Calculated properties

Formula  System  Functional  Remark  Result
bare Cu(111)  (1-ethyl-1,4-cyclohexadiene)(ethylbenzene)ruthenium adsorbed on a full inhibitor layer of acetylacetone (enol) (bound by Hacac → C5H7O2* + ½ H2; 2.7 per nm²), less one molecule per cell,, 1.48 nm² cell  optB88-vdW//r2SCAN+rVV10  not checked against measurements; the inhibitors move aside, over an unknown barrier  molecular adsorption energy (negative if bound) -1.38 eV
amorphous TiO2 with 4.1 OH per nm², carrying the product of O-H* + Ru(acac)3 → O-Ru(acac)2* + Hacac  reaction Ru(acac)2* + H2 → RuH(acac)* + Hacac, lateral cell area: 1.46 nm²  HSE06-D3(BJ)//r2SCAN+rVV10  not checked against measurements; one patch of a glass that a learned potential made; the precursor's own reaction is doubtful  final-state energy with products adsorbed, relative to reactants at infinite separation 0.68 eV; reaction energy to the fully separated products, referenced to the separated reactants 1.16 eV; gaseous product desorption energy 0.48 eV
clean Ru(0001) surface  reaction Ru(EtCp)2 → C14H17Ru* + H* (by C-H scission; Ru(EtCp)2 = bis(ethylcyclopentadienyl)ruthenium) at a full inhibitor layer of (tert-butyl)(dimethylamino)dimethylsilane (bound by SiMe2(tBu)(NMe2) → SiC8H20N* + ½ H2; 1.9 per nm²), less one molecule per cell,, lateral cell area: 1.57 nm²  rev-vdW-DF2//r2SCAN+rVV10  not checked against measurements; the inhibitors move aside, over an unknown barrier  final-state energy with products adsorbed, relative to reactants at infinite separation -1.75 eV
amine-functionalized monoclinic HfO₂(001) bearing 3.8 bridging NH₂ and 3.8 bridging OH groups per square nanometer  reaction O-H* + MoF6 → O-MoF5* + HF, lateral cell area: 1.06 nm²  r2SCAN+rVV10  not checked against measurements; the slab has a lower form  final-state energy with products adsorbed, relative to reactants at infinite separation -0.96 eV; reaction energy to the fully separated products, referenced to the separated reactants -0.18 eV; gaseous product desorption energy 0.78 eV
methylated amorphous SiO2 (a model of SiOCH), with 2.8 Si-CH3 and 1.4 OH per nm²  reaction O-[C3H9Si]* + AlHMe2 → O-AlHMe* + [C3H9Si]Me (AlHMe2 = hydridodimethylaluminium) at a full inhibitor layer of (dimethylamino)trimethylsilane (bound by SiMe3(NMe2) + H* → SiC3H9* + C2H7N; 0.7 per nm²), 1.45 nm² cell, gas at 10 Pa  transition-state theory on HSE06-D3(BJ)//r2SCAN+rVV10  not checked against measurements; one patch of a glass that a learned potential made; the slab may have a lower form; with estimated vibrations  base-10 logarithm of the per-site net rate in s⁻¹ at 150 °C, assuming no competing reactions -9.9; base-10 logarithm of the per-site net rate in s⁻¹ at 250 °C, assuming no competing reactions -8.5; base-10 logarithm of the per-site net rate in s⁻¹ at 350 °C, assuming no competing reactions -7.5
clean TiN (100) facet  tricarbonyl(cycloheptatriene)molybdenum adsorbed on a full inhibitor layer of bis(dimethylamino)dimethylsilane (bound by SiMe2(NMe2)2 → SiC4H12N* + C2H6N*; 1.1 per nm²), less one molecule per cell,, lateral cell area: 1.78 nm²  r2SCAN+rVV10  not checked against measurements  molecular adsorption energy (negative if bound) -2.17 eV
F-terminated amorphous Al₂O₃ (7.2 F nm⁻²)  HfCl4 adsorbed on a full inhibitor layer of (dimethylamino)trimethylsilane (bound by SiMe3(NMe2) → SiMe3(NMe2)*; 0.9 per nm²), A = 1.11 nm², P = 10 Pa  transition-state theory on optB88-vdW//r2SCAN+rVV10  not checked against measurements; one patch of a glass that a learned potential made; the slab has a lower form; with estimated vibrations  log10 θeq of the intact molecule at 250 °C, neglecting reactions -0.6
clean W(110) surface  reaction C8H20NSi* + H2 → SiMe2(nBu)(NMe2) + H* at a full inhibitor layer of butyl(dimethylamino)dimethylsilane (bound by SiMe2(nBu)(NMe2) → SiC8H20N* + ½ H2; 2.0 per nm²), A = 1.48 nm², P = 10 Pa  transition-state theory on r2SCAN+rVV10  this method missed its lab check on layers' densities and losses  Arrhenius activation energy of the gaseous product's desorption step, 250 °C 0.79 eV; log10(ν_des / s⁻¹) of the gaseous product at 250 °C 19.8; base-10 logarithm of the product desorption rate constant in s⁻¹ at 250 °C 12.3